Simulation summary

m-HfO₂ (011) slab in vacuum (P21/c, 8 cation layers), uncapped, biaxial strain: +3% | HSE06 on r²SCAN+rVV10 geometries (remark: not checked against measurements; the k-mesh can miss a band edge) | E_ea relative to the bulk conduction-band edge (mean of both sides): 1.31 eV
a free-standing (001) film of 2 cation layers cut from monoclinic (P21/c) ZrO2, with 2 × (O replaced by 2 F) on each face per 27 Å² cell | HSE06 on r²SCAN+rVV10 geometries (remark: not checked against measurements; the k-mesh can miss a band edge) | E_ea relative to the bulk conduction-band edge (mean of both sides): 5.34 eV
free-standing Hf₀.₅Zr₀.₅O₂ slab (parent phase: polar orthorhombic Pca21, orientation: (111), cation layers: 3), polar axis c, Hf and Zr in alternate planes, in-plane lattice relaxed, with areas as cut, bare | HSE06 on r²SCAN+rVV10 geometries (remark: not checked against measurements; the k-mesh can miss a band edge) | electron affinity from the bulk CBM at the positive polar surface: 1.65 eV | electron affinity of the P− face measured from the bulk E_C: 2.94 eV